GGA-PBEsol gives interstitial H at the (100) twin boundary in monoclinic HfO2 (charge +1e, solute coverage 1/1.10 nm⁻²) (remark: not checked against measurements; no finite-size charge correction) an energy of the solute at its most stable segregation site minus that at an interstitial site in bulk HfO₂ of -0.02 eV.